Calculated properties

* tetragonal AgCr$_2$O$_8$Y (space group I$\bar{4}$m2, #119): r2SCAN shifted to the HSE06 gap refractive index for 589 nm light polarised normal to the c axis 2.42, c-axis refractive index at 589 nm 2.54